* HfTi4C2N3 [I4mm, #107]: PBEsol (remark: without LO-TO splitting) highest Γ-point phonon frequency 652 cm^-1
* Cd2Hg2ZnS5 [I-4m2, #119]: PBEsol (remark: without LO-TO splitting) highest Γ-point phonon frequency 291 cm^-1
* La2C2O [C2/c, #15]: r2SCAN (remark: without LO-TO splitting) highest Γ-point phonon frequency 1520 cm^-1
* FeCoPt2 [Pmmm]: EAM (force field) (remark: without LO-TO splitting) highest Γ-point phonon frequency 240 cm^-1
* In2Ga3P4As [Cm, #8]: PET-OMat-S (machine-learned potential) (remark: without LO-TO splitting) highest Γ-point phonon frequency 348 cm^-1
* MnCo2 [Cmcm, #63]: PET-OMat-S (machine-learned potential) (remark: without LO-TO splitting) highest Γ-point phonon frequency 281 cm^-1
* ZrRhCuIn [F-43m]: PET-OMAD-S (machine-learned potential) (remark: without LO-TO splitting) highest Γ-point phonon frequency 188 cm^-1
* Sc6Sn2O [Fm-3m, #225]: PBEsol (remark: without LO-TO splitting) highest Γ-point phonon frequency 408 cm^-1
* RbK4F5 [C2/m, #12]: SevenNet-l3i5 (machine-learned potential) (remark: without LO-TO splitting) highest Γ-point phonon frequency 243 cm^-1
* Ti5Ru3 [P4/mmm]: PET-MAD-S 1.6 (machine-learned potential) (remark: without LO-TO splitting) highest Γ-point phonon frequency 333 cm^-1
* Ba3Pd7In2 [C2/m, #12]: PBEsol (remark: doubtful: it relaxed to a cell whose proportions differ from the given one's by over 8%; without LO-TO splitting) highest Γ-point phonon frequency 209 cm^-1
* YScAu2Ge2 [P3m1]: PET-MAD-S 1.6 (machine-learned potential) (remark: without LO-TO splitting) highest Γ-point phonon frequency 226 cm^-1
* LiScIrSb [F-43m, #216]: PET-OMAD-S (machine-learned potential) (remark: without LO-TO splitting) highest Γ-point phonon frequency 356 cm^-1
* Zr4NbZn5 [P4/mmm]: PET-MAD-S 1.6 (machine-learned potential) (remark: without LO-TO splitting) highest Γ-point phonon frequency 203 cm^-1
* La2PbI2 [P-3m1, #164]: SevenNet-l3i5+D3(BJ) (machine-learned potential) (remark: without LO-TO splitting) highest Γ-point phonon frequency 127 cm^-1
* PdNiIn2 [Fm-3m]: PBEsol (remark: without LO-TO splitting) highest Γ-point phonon frequency 160 cm^-1
* Mg3Ir2PdIn3 [P-62m, #189]: PET-OMat-S (machine-learned potential) (remark: without LO-TO splitting) highest Γ-point phonon frequency 256 cm^-1
* Ni3CuAl3 [R3m]: PET-OMat-S (machine-learned potential) (remark: without LO-TO splitting) highest Γ-point phonon frequency 371 cm^-1
* Zr5In [Cmmm, #65]: MACE-MPA-0 (machine-learned potential) (remark: without LO-TO splitting) highest Γ-point phonon frequency 133 cm^-1
* Mg2Pb3S3Se2 [R3m]: PET-OMAD-S (machine-learned potential) (remark: without LO-TO splitting) highest Γ-point phonon frequency 294 cm^-1
* Fe5Pt2Pd2Ni [P4mm, #99]: EAM (force field) (remark: without LO-TO splitting) highest Γ-point phonon frequency 287 cm^-1
* HfZrCN [I-4m2, #119]: PBEsol (remark: without LO-TO splitting) highest Γ-point phonon frequency 601 cm^-1
* AgInSeTe [R3m]: MACE-MPA-0 (machine-learned potential) (remark: without LO-TO splitting) highest Γ-point phonon frequency 169 cm^-1
* SrPtTeO6 [P312, #149]: PBEsol (remark: without LO-TO splitting) highest Γ-point phonon frequency 657 cm^-1